Simulation summary

- tetragonal TiHfSb (space group #139), on the lattice of TiTaSb: rev-vdW-DF2 DOS near EF (about ±0.2 eV) 0.985 states/eV per atom
- tetragonal V8Ir (space group #139): HSEsol DOS near EF (about ±0.2 eV) 0.798 states/eV per atom
- TiIrRhCd (space group F-43m): vdW-DF3-opt2 DOS near EF (about ±0.2 eV) 0.266 states/eV per atom, mean magnitude of the group velocity on the Fermi surface 3.697 10⁵ m/s
- rhombohedral Ti2InN (space group #160), on the lattice of Hf2InN: DFT (LDA) DOS near EF (about ±0.2 eV) 0.610 states/eV per atom, mean magnitude of the group velocity on the Fermi surface 2.653 10⁵ m/s
- orthorhombic Sr2Ga2Al (space group #71): HSE12s DOS near EF (about ±0.2 eV) 0.544 states/eV per atom
- Ta3MoO6 (space group R3): DFT-PBEsol DOS near EF (about ±0.2 eV) 0.553 states/eV per atom
- V3HfCN3 (space group I4mm): r2SCAN+D3(BJ) DOS near EF (about ±0.2 eV) 0.750 states/eV per atom
- trigonal Ga3NPSb (space group #156), at 2 GPa: DFT-PBEsol DOS near EF (about ±0.2 eV) 0.197 states/eV per atom
- cubic VRh (space group #221): MS-B86bl DOS near EF (about ±0.2 eV) 1.087 states/eV per atom, mean magnitude of the group velocity on the Fermi surface 3.683 10⁵ m/s, spin polarisation in the vicinity of the Fermi level 68.24 %, maximum atom-resolved spin moment 1.530 Bohr magnetons
- tetragonal Sc3Ni2Zn (space group #123): r2SCAN-L DOS near EF (about ±0.2 eV) 0.654 states/eV per atom
- Nb2CN (space group P63/mmc): DFT-r2SCAN DOS near EF (about ±0.2 eV) 0.355 states/eV per atom
- tetragonal HfTi2InB (space group #123): DFT-HSE06 DOS near EF (about ±0.2 eV) 0.471 states/eV per atom, VRH shear modulus G 104.8 GPa, Young's modulus E in the Hill approximation 250.5 GPa, elastic stiffness c11 308.6 GPa, elastic stiffness c12 59.48 GPa, elastic stiffness c13 40.12 GPa